Computed values

Within r²SCAN, the (201) face of LiTi4N5 in C2/m is found to have a workfunction of 2.87 eV.